DFT results

Mo2InGaO8 (Imm2), at 2.5 GPa | r2SCAN meta-GGA | net magnetic moment μ 0.17 Bohr magnetons per atom
CrAu2 (I4/mmm), +2.4% uniaxial strain along [001] | r2SCAN+SOC | net magnetic moment μ 0.00 Bohr magnetons per atom
Mn2FePtPd2 (P4mm), +1.5% uniaxial strain along [110] | GGA-PBEsol (remark: not the ground state) | net magnetic moment μ 2.00 Bohr magnetons per atom
trigonal Co$_{6}$PtGe$_{4}$ (No. 156) | PBEsol+SOC | net magnetic moment μ 0.32 Bohr magnetons per atom
tetragonal MnNiGe$_{4}$ (No. 123) | SCAN | net magnetic moment μ 0.56 Bohr magnetons per atom
trigonal Co$_{2}$In$_{3}$ (No. 164) | rMS-RPBEl | net magnetic moment μ 0.41 Bohr magnetons per atom
tetragonal Y$_{2}$Mn$_{3}$CoPb$_{4}$ (No. 115) | GGA-PBEsol (remark: not the ground state; doubtful: two programs disagree under PBEsol) | net magnetic moment μ 0.87 Bohr magnetons per atom
rhombohedral Ba$_{3}$NiO$_{4}$ (No. 167), +2% uniaxial strain along [0001] | r2SCAN meta-GGA | net magnetic moment μ 0.25 Bohr magnetons per atom
tetragonal Mn$_{3}$Fe$_{3}$Co$_{2}$Ni$_{2}$ (No. 99) | BEEF-vdW (remark: doubtful) | net magnetic moment μ 1.15 Bohr magnetons per atom
tetragonal Tm$_{2}$PdPtP$_{2}$ (No. 115) | GGA-PBEsol | net magnetic moment μ 0.56 Bohr magnetons per atom
trigonal Co$_{2}$AuCu$_{2}$In (No. 156), at 16 GPa | WC | net magnetic moment μ 0.29 Bohr magnetons per atom
BaLaNiPO6 (Cm) | HSE06 hybrid DFT | net magnetic moment μ 0.20 Bohr magnetons per atom
hexagonal Hf$_{2}$CoAl$_{3}$ (No. 194) | GGA-PBEsol | net magnetic moment μ 0.18 Bohr magnetons per atom
orthorhombic VW$_{3}$O$_{8}$ (No. 71), -3.6% uniaxial strain along [001], other dimensions held | HSE06 hybrid DFT | net magnetic moment μ 0.08 Bohr magnetons per atom
trigonal LiSmPd$_{2}$P$_{2}$ (No. 164), on the lattice of LiSmCu2P2 | GGA-PBEsol | net magnetic moment μ 0.92 Bohr magnetons per atom
tetragonal Rh$_{2}$Ni$_{3}$ (No. 139) | GGA-PBEsol (remark: doubtful) | net magnetic moment μ 0.20 Bohr magnetons per atom
tetragonal TiTaO$_{4}$ (No. 119), -0.8% biaxial strain in the (001) plane | r2SCAN meta-GGA | net magnetic moment μ 0.14 Bohr magnetons per atom
tetragonal MgMnCu$_{4}$Cd$_{2}$ (No. 123) | vdW-DF2 | net magnetic moment μ 0.00 Bohr magnetons per atom
rhombohedral CdMn$_{3}$Se$_{2}$Te$_{2}$ (No. 160), at 1 GPa | HSE06 hybrid DFT (remark: not the ground state) | net magnetic moment μ 1.88 Bohr magnetons per atom
orthorhombic Co$_{2}$Pd$_{2}$Cu$_{3}$ (No. 44), +1% uniaxial strain along [100] | HSE06 hybrid DFT | net magnetic moment μ 0.71 Bohr magnetons per atom
Fe2PtCo3Ir2 (Pmmm), on the lattice of Fe2PtPd3Ir2 | mTASK | net magnetic moment μ 1.89 Bohr magnetons per atom
trigonal Pt$_{2}$PdNi$_{3}$ (No. 156) | GGA-PBEsol | net magnetic moment μ 0.51 Bohr magnetons per atom
TaMnP (Pnma) | GGA-PBE | net magnetic moment μ 0.00 Bohr magnetons per atom
tetragonal TiAlTa$_{2}$O$_{8}$ (No. 82), on the lattice of YAlTa2O8 | r2SCAN meta-GGA | net magnetic moment μ 0.08 Bohr magnetons per atom